formula & case & functional & remark & Mo 3d5/2 core-electron binding energy (CEBE) from E$_F$ on a scale anchored to one measured line [eV] & ΔE$_B$(Mo 3d5/2) relative to the substrate line [eV] \\
\hline
pristine Mo(110) & surface Mo atom (bonded to 10 Mo, and to N of the adsorbate; 0.1 Å above the adsorbate-free surface's top heavy atom) beside intact adsorbed HNMe2, adsorption density 0.89 nm⁻² & PBEsol ΔSCF on r²SCAN+rVV10 geometries & its lab check passed, but had no case like this & 227.81 & -0.08 \\